Computed values

## short-circuited Ru(0001)/Hf0.5Zr0.5O2(111)/Ru(0001) capacitor with a polar Pca2_1 film, 6 cation planes thick, ordered alloy, hcp Ru strained to fit the film, abrupt single-domain model, polarization counted from cubic fluorite, with Sn in place of all the outermost cations at its top interface, polarized toward the top interface, at the interface that the polarization points away from
r2SCAN+rVV10 results
remark: not checked against measurements
2D density of O(film)···Ru(electrode) close contacts: 11.0 per nm²
shortest contact distance between film O and electrode Ru atoms: 1.98 angstrom
interatomic distance averaged over O(film)···Ru(electrode) contacts: 2.18 angstrom
2D density of Zr(film)···Ru(electrode) close contacts: 17.7 per nm²
shortest contact distance between film Zr and electrode Ru atoms: 2.95 angstrom
interatomic distance averaged over Zr(film)···Ru(electrode) contacts: 3.44 angstrom

## short-circuited Ru(0001)/ZrO2(111)/Ru(0001) capacitor with a polar Pca2_1 film, 6 cation planes thick, hcp Ru strained to fit the film, abrupt single-domain model, polarization counted from cubic fluorite, with 1/2 O added for each outermost cation at its top interface, polarized toward the top interface, at the interface that the polarization points toward
r2SCAN+rVV10 results
remark: not checked against measurements
2D density of O(film)···Ru(electrode) close contacts: 15.3 per nm²
shortest contact distance between film O and electrode Ru atoms: 1.95 angstrom
interatomic distance averaged over O(film)···Ru(electrode) contacts: 2.13 angstrom
2D density of Zr(film)···Ru(electrode) close contacts: 28.4 per nm²
shortest contact distance between film Zr and electrode Ru atoms: 2.99 angstrom
interatomic distance averaged over Zr(film)···Ru(electrode) contacts: 3.51 angstrom